methylated amorphous SiO2 (a model of SiOCH), with 2.8 Si-CH3 and 1.4 OH per nm², tris(dimethylamino)silane adsorbed, 1.45 nm² cell / transition-state theory on HSE06-D3(BJ)//r2SCAN+rVV10 (remark: not checked against measurements; one patch of a glass that a learned potential made; the slab may have a lower form) / Arrhenius activation energy of molecular desorption at 250 °C: 0.82 eV / log10 of the molecular desorption rate constant in s⁻¹ at 150 °C: 8.7 / log10 of the molecular desorption rate constant in s⁻¹ at 250 °C: 10.6 / log10 of the molecular desorption rate constant in s⁻¹ at 350 °C: 11.9 / log10 of the molecular desorption rate constant in s⁻¹ at 450 °C: 12.8
β-Si<sub>3</sub>N<sub>4</sub>(0001) with 6.0 OH/nm² and 6.0 NH/nm², acetic acid adsorbed, A = 1.50 nm² per cell / transition-state theory on ωB97M-V//r2SCAN+rVV10 (remark: not checked against measurements; the slab has a lower form) / Arrhenius activation energy of molecular desorption at 250 °C: 0.71 eV / log10 of the molecular desorption rate constant in s⁻¹ at 150 °C: 8.2 / log10 of the molecular desorption rate constant in s⁻¹ at 250 °C: 9.8 / log10 of the molecular desorption rate constant in s⁻¹ at 350 °C: 10.9 / log10 of the molecular desorption rate constant in s⁻¹ at 450 °C: 11.7
bare W(110), HfCl4 adsorbed on a full inhibitor layer of ethanethiol (bound by EtSH → C2H5S* + ½ H2; 6.1 per nm²), less one molecule per cell,, 1.48 nm² cell / transition-state theory on r2SCAN+rVV10 (remark: not checked against measurements; it binds more strongly between the inhibitors; rates may be too high at low temperature; with estimated vibrations) / Arrhenius activation energy of molecular desorption at 250 °C: 0.43 eV / log10 of the pre-exponential for desorption of the adsorbed molecule without reaction, in s⁻¹, at 250 °C: 16.5 / log10 of the molecular desorption rate constant in s⁻¹ at 150 °C: 11.4 / log10 of the molecular desorption rate constant in s⁻¹ at 250 °C: 12.4 / log10 of the molecular desorption rate constant in s⁻¹ at 350 °C: 13.0
amorphous Al2O3 with 7.2 OH per nm², pinacolborane adsorbed, 1.11 nm² cell / transition-state theory on HSE06-D3(BJ)//r2SCAN+rVV10 (remark: not checked against measurements; includes a surface proton's move; one patch of a glass that a learned potential made; the slab has a lower form) / Arrhenius activation energy of molecular desorption at 250 °C: 1.32 eV / log10 of the molecular desorption rate constant in s⁻¹ at 150 °C: 2.8 / log10 of the molecular desorption rate constant in s⁻¹ at 250 °C: 5.8 / log10 of the molecular desorption rate constant in s⁻¹ at 350 °C: 7.8 / log10 of the molecular desorption rate constant in s⁻¹ at 450 °C: 9.3
clean (100)-oriented TiN surface, bis(ethylbenzene)molybdenum adsorbed, A = 1.16 nm² per cell / transition-state theory on rev-vdW-DF2//r2SCAN+rVV10 (remark: not checked against measurements; a structure isn't fully relaxed) / Arrhenius activation energy of molecular desorption at 250 °C: 0.93 eV / log10 of the molecular desorption rate constant in s⁻¹ at 150 °C: 6.9 / log10 of the molecular desorption rate constant in s⁻¹ at 250 °C: 9.0 / log10 of the molecular desorption rate constant in s⁻¹ at 350 °C: 10.4 / log10 of the molecular desorption rate constant in s⁻¹ at 450 °C: 11.4
non-crystalline HfO<sub>2</sub> with 6.7 surface OH groups per square nanometer, bis(cyclopentadienyl)dimethylhafnium adsorbed on a full inhibitor layer of bis(dimethylamino)dimethylsilane (bound by SiMe2(NMe2)2 + H* → SiC4H12N* + C2H7N; 1.7 per nm²), less one molecule per cell,, A = 1.19 nm² per cell / transition-state theory on ωB97M-V//r2SCAN+rVV10 (remark: not checked against measurements; one patch of a glass that a learned potential made; with estimated vibrations) / Arrhenius activation energy of molecular desorption at 250 °C: 1.19 eV / log10 of the molecular desorption rate constant in s⁻¹ at 150 °C: 3.6 / log10 of the molecular desorption rate constant in s⁻¹ at 250 °C: 6.3 / log10 of the molecular desorption rate constant in s⁻¹ at 350 °C: 8.2
clean Ru(0001) surface, bis(ethylcyclopentadienyl)ruthenium adsorbed on a full inhibitor layer of pivalic acid (bound by tBuCOOH → C5H9O2* + ½ H2; 3.8 per nm²), A = 1.57 nm² per cell / transition-state theory on optB88-vdW//r2SCAN+rVV10 (remark: not checked against measurements; with estimated vibrations) / Arrhenius activation energy of molecular desorption at 250 °C: 0.74 eV / log10 of the molecular desorption rate constant in s⁻¹ at 150 °C: 9.4 / log10 of the molecular desorption rate constant in s⁻¹ at 250 °C: 11.1 / log10 of the molecular desorption rate constant in s⁻¹ at 350 °C: 12.2